First-principles data

DD-PBE0 on HSE06 geometries run on diamond cubic Si in Fd-3m, vacancy of Si next to interstitial H, charge 0, spin 1/2, about Cs symmetry, nucleus: Si with 4 Si at 2.35 to 2.36 Å, 5.89 Å from the atom with the most spin (remark: the isotropic part lacks core polarization) finished: isotropic ²⁹Si hyperfine coupling a = -12.3 MHz, axial ²⁹Si hyperfine coupling b (A∥ = a + 2b) = -1.95 MHz